First-principles data

When YBi$_5$Ti$_3$MoO$_{18}$ [P1] is calculated with r2SCAN, the ion-clamped dielectric constant (r²SCAN) is 6.02.